DFT results

According to r2SCAN meta-GGA, Pca2₁ Hf0.75Zr0.25O2 with 6.25% Ge on the cation sites (stress-free, one quasi-random Hf23Zr7Ge2O64 cell, single domain, axis 1 the long one and 3 along the polarization as counted from fluorite) (remark: not checked against measurements) has an effective piezoelectric coefficient d33,f of a clamped film along c of -4.55 pm/V.
At the r²SCAN+rVV10 level, Pca2₁ Hf0.25Zr0.75O2 with 6.25% Si on the cation sites (stress-free, one quasi-random Zr23Hf7Si2O64 cell, single domain, axis 1 the long one and 3 along the polarization as counted from fluorite) (remark: not checked against measurements; a more distorted form of the stress-free polar phase is lower) shows an effective piezoelectric coefficient d33,f of a clamped film along c of -5.51 pm/V.
At the r2SCAN meta-GGA level, Zn-substituted polar orthorhombic Hf0.5Zr0.5O2 with Zn on 3.12% of cation sites and 1.56% of the O sites vacant to compensate it ((111) film at +2% biaxial strain, one quasi-random Zr16Hf15ZnO63 cell, single domain, axis 1 the long one and 3 along the polarization as counted from fluorite) (remark: not checked against measurements) shows a piezoelectric charge constant d33,f of a clamped film, perpendicular to the film plane of -0.44 pm/V.
According to DFT-LDA, Y-substituted polar orthorhombic HfO2 with Y on 12.5% of cation sites and 3.12% of the O sites vacant to compensate it ((001) film at -2% biaxial strain, one quasi-random Hf28Y4O62 cell, single domain, axis 1 the long one and 3 along the polarization as counted from fluorite) (remark: not checked against measurements) has a piezoelectric charge constant d33,f of a clamped film, perpendicular to the film plane of -0.94 pm/V.
According to DFT-LDA, Cd-doped wurtzite ZnO with Cd on 8.33% of cation sites ((0001) film at -3% biaxial strain, one quasi-random Zn44Cd4O48 cell, single domain) (remark: the same calculation in r2SCAN+rVV10 missed its lab check; the gap is narrow, which makes responses unsure) has a piezoelectric charge constant d33,f of a clamped film, perpendicular to the film plane of 3.56 pm/V.
According to r2SCAN meta-GGA, Ca and Ti co-doped wurtzite GaN (8.33% and 8.33% of cation sites, respectively) ((0001) film at 0% biaxial strain, one quasi-random Ga40Ca4Ti4N48 cell, single domain) (remark: the same calculation in r2SCAN+rVV10 missed its lab check) has a piezoelectric charge constant d33,f of a clamped film, perpendicular to the film plane of 3.60 pm/V.
At the r2SCAN meta-GGA level, wurtzite ZnO with Ca on 50% of the cation sites (stress-free, one quasi-random Zn24Ca24O48 cell, single domain) (remark: the same calculation in r2SCAN+rVV10 missed its lab check) shows an effective piezoelectric coefficient d33,f of a clamped film along c of 25.66 pm/V.
At the r2SCAN meta-GGA level, polar orthorhombic (Pca21) HfO2 with La on 6.25% of the cation sites and compensating vacancies on 1.56% of the O sites ((001) film at 0% biaxial strain, one quasi-random Hf30La2O63 cell, single domain, axis 1 the long one and 3 along the polarization as counted from fluorite) (remark: not checked against measurements) shows a piezoelectric charge constant d33,f of a clamped film, perpendicular to the film plane of -3.63 pm/V.